Sr2Bi2Se7 (Imma) by r²SCAN+D3(BJ) => ΔHf -0.9 eV per atom
Hf4ZrRh (P4/mmm) by r2SCAN meta-GGA => ΔHf -0.3 eV per atom
MgCdZnS3 (R3m) by SevenNet-l3i5+D3(BJ) (machine-learned potential) => ΔHf -1.0 eV per atom
LaAlSeS (Pm) by GGA-PBEsol => ΔHf -1.4 eV per atom